Computed values

At the PBE0-D3(BJ)//ωB97X-D3(BJ) level, the polar dissociation of an isolated RuBr4 molecule to RuBr3⁺ and Br⁻ by electron impact (remark: not checked against measurements; a ground state's spin is unsure) shows a thermochemical threshold energy at 0 K of 7.86 eV.
According to r²SCAN, an O atom (bonded to 1 Ga and 3 Zn; 3.92 Å from the defect) at interstitial H (charge +1; as a hydroxyl; nearest metals Ga at 2.3 Å, Zn at 2.4 Å, Zn at 2.5 Å, Zn at 2.6 Å and In at 3.1 Å) in amorphous In-Ga-Zn-O (In:Ga:Zn = 1:1:2) (remark: such values missed their lab check; a learned potential made the glass) has a quadrupole coupling C_Q of ¹⁷O of 3.15 MHz and a field-gradient asymmetry η of 0.47.
At the ωB97M-V//ωB97X-D3(BJ) level, the gas-phase dissociation InMe2(OAc)⁺ → InMe(OAc)⁺ + CH3 (remark: not checked against measurements) shows a dissociation energy at 0 K of 0.63 eV.
At the rev-vdW-DF2 level, the net deposition reaction Nb(CH3O)5 (g) + 2⁄3 Si3H8 (g) -> NbSi2 (s) + 5 CO (g) + 61⁄6 H2 (g) (remark: this method missed its lab check, putting depositions too far uphill) shows an electronic reaction energy of 9.09 eV, a reaction free energy with each gas at 1 bar (200 °C) of -0.88 eV, a reaction free energy with each gas at 1 bar (300 °C) of -2.55 eV and a reaction free energy with each gas at 1 bar (400 °C) of -4.23 eV.
According to a collision-limit estimate on PBE0-D3(BJ) with Lindemann falloff, the gas-phase reaction Zr(CH3)2Cp2 → Zr(CH3)Cp2 + CH3 (remark: not checked against measurements) has a log10 of an upper bound on the rate constant in s⁻¹ (300 °C, in 100 Pa of N2) of -4.1.
According to r2SCAN with semicore states, an O atom (bonded to 1 Ga and 3 Zn at 1.79 to 2.09 Å) in InGaZnO4 (amorphous, low density, 5.24 g/cm³) (melt-quench model no. 8, without defects) (remark: such values missed their lab check; a learned potential made the glass) has a quadrupole coupling C_Q of ¹⁷O of -3.08 MHz.
According to rev-vdW-DF2, solid Mo(C20H30Si)H2 (C20H30Si has SMILES Cc1c(C)c(C)[c-]([Si](C)(C)[c-]2c(C)c(C)c(C)c2C)c1C) (molecular crystal, SG P-1, 4 f.u./primitive cell, hypothetical packing modeled on the W analog) has a density of 1.419 g/cm³.
At the ωB97M-V//ωB97X-D3(BJ) level, the gas-phase dissociation AsH2Ph → AsH2 + Ph (remark: not checked against measurements) shows a bond dissociation energy at 0 K of 3.11 eV.